First-principles data

formula & symmetry & case & functional & volume-normalized absorption cross-section of a small spherical particle in water, averaged over λ = 400–700 nm [μm² per μm³] & volume-normalized absorption cross-section of a small spherical particle in water, averaged over λ = 700–1350 nm [μm² per μm³] & average interband ε$_2$ from 800 to 2500 nm \\
\hline
Sc$_4$C$_2$As & Cmcm & wavelength: 633, thickness: 10 & DFT (PBEsol) & 12.8 & 4.6 & 13.2 \\